{"formula": "free pair of neutral antimony and mercury atoms", "case": "lowest state found, referenced to the free atoms", "xc": "scalar-relativistic LDA", "remark": "not checked against measurements", "interaction energy (2.6 Å apart) [eV]": -0.264, "interaction energy (2.8 Å apart) [eV]": -0.412, "interaction energy (3 Å apart) [eV]": -0.414}
{"formula": "asymmetric 21.8° grain boundary (1 -5 3)/(1 -17 5) (Σ21) in L12 Al3Sc", "xc": "LAK + Landauer transport", "remark": "the same calculation in r2SCAN missed its lab check on pure metals' clean boundaries", "specific resistance [fΩ m²]": 1.67, "mean electron reflection probability (incident from the (1 -5 3) grain) [%]": 48.5, "mean electron reflection probability (incident from the (1 -17 5) grain) [%]": 49.0, "Landauer conductance per area [×10¹⁵ S/m²]": 0.2923}